First-principles data

formula  case  functional  remark  Ba segregation energy, middle-of-film reference, negative if energetically favored [eV per Ba]
freestanding Hf₀.₅Zr₀.₅O₂ membrane with (101) faces and 6 cation layers, derived from the tetragonal P42/nmc polymorph  indexed on a 3.6 × 3.6 × 5.2 Å cell, Hf and Zr in alternate planes, bare, doped with 1 Ba for Hf and 1 O vacancy per 45 Å² cell, dopants in the outermost cation layer  one-shot HSE06 on r²SCAN+rVV10 orbitals and geometries  the same calculation in r2SCAN+rVV10 missed its lab check; the doped film is only metastable; includes the doped film's leaving its phase with the dopants in the middle  -1.825